{"compound": "triclinic ordered GeSe0.75S0.25", "space_group": "P-1", "system": "W dopant on a Ge site (W_Ge), ordered alloy, 2i site coordinated by 1 S and 2 Se, mean distance 2.53 Å", "method": "r2SCAN+rVV10", "Bader charge of the W atom (defect charge +1) [e]": 1.18, "Bader charge of the W atom (defect charge 0) [e]": 1.03, "Bader charge of the W atom (defect charge -1) [e]": 0.90, "Bader charge of the W atom (defect charge -2) [e]": 0.79}
{"compound": "orthorhombic ordered Mg0.5Zn0.5O", "space_group": "Pmc21", "system": "W dopant on a Mg site (W_Mg), atomically ordered alloy", "method": "r2SCAN", "Bader charge of the W atom (defect charge +4) [e]": 2.99, "Bader charge of the W atom (defect charge +3) [e]": 2.63, "Bader charge of the W atom (defect charge +2) [e]": 2.27, "Bader charge of the W atom (defect charge +1) [e]": 1.85}